Formula	Case	Method	Remark	Result
bare tungsten(110)	reaction PhSH → SPh* + H* (by S-H scission; PhSH = benzenethiol), 1.13 nm² supercell	optB88-vdW//r2SCAN+rVV10	not checked against measurements	reaction energy (from the separated reactants to the adsorbed products) -4.77 eV
amorphous form of Ga2O3	O atom (bonded to 3 Ga at 1.82 to 1.85 Å), pristine, quenched model 3	r2SCAN with semicore states	such values missed their lab check; a learned potential made the glass	quadrupole coupling C_Q of ¹⁷O 5.53 MHz
amorphous form of InGaZnO4	O atom (bonded to 2 In and 2 Ga; 2.83 Å from the defect) at an O vacancy holding one H (charge +1; as H on metal; the missing O was bonded to 1 In, 1 Ga and 1 Zn; nearest metals Ga at 1.7 Å, Zn at 2.1 Å, In at 2.3 Å, Zn at 2.8 Å and Zn at 3.0 Å)	r²SCAN	such values missed their lab check; a learned potential made the glass	quadrupole coupling C_Q of ¹⁷O 1.86 MHz; field-gradient asymmetry η 0.17
Al ad-cluster of 4 atoms on Cu(111)	minimum-energy configuration found, non-reacted with the surface	RPBE	the same calculation in r2SCAN+rVV10 missed its lab check; a larger cell may hold a lower, longer shape	binding energy per atom against isolated adatoms (positive if bound) 0.34 eV; energy to detach one atom as an isolated adatom 0.55 eV; energy per atom relative to the bulk metal 0.18 eV; binding energy per atom against free atoms (positive if bound) 2.97 eV; energy to split into adsorbed clusters of 2 and 2 atoms 0.70 eV
missing O atom with H added, near the boundary of amorphous SiO2 on amorphous InGaZnO4 (model 2)	in the amorphous SiO2, 0.5 Å away from interface 2	r²SCAN	one site in one model; includes a wider rearrangement of the stack; the passivant doesn't stay bonded at the defect; its depth differs with its charge; not checked against measurements	binding energy (positive if bound) relative to a free H atom (Fermi level at the VBM of amorphous InGaZnO4) 4.39 eV; binding energy (positive if bound) relative to a free H atom (Fermi level at mid-gap of amorphous InGaZnO4) 3.63 eV
In_6/α-cristobalite SiO2(101) with 4.9 single Si–OH groups per nm²	minimum-energy configuration found, non-reacted with the surface	HSE06+D3(BJ)//r2SCAN+rVV10	the same calculation in r2SCAN+rVV10 missed its lab check	binding energy per atom against isolated adatoms (positive if bound) 0.95 eV; binding energy per atom against free atoms (positive if bound) 1.71 eV
gaseous MnI3⁺	sextet, rearranged, cation of: manganese triiodide	ωB97X-D3(BJ)	-	zero-point energy 0.053 eV
amorphous Zr2Al2O7	reaction Zr-O + HF → Zr-F + H-O of one molecule with one Zr-O bond, at one 2.12 Å bond picked for a low transition state, with the attacked Zr bonded to 6 O, and the leaving O to 2 Al and 1 Zr at angles of 108° and 130° to the bond	r2SCAN on r2SCAN+rVV10 geometries	the same calculation in r2SCAN+rVV10 missed its lab check on reaction energies; a learned potential made the glass; other bonds change too; the search is unsure in glasses with a metal; the molecule falls apart with no barrier; the attacked bond doesn't fully break	reaction energy (from the free gas and the empty glass, negative if favourable) -0.82 eV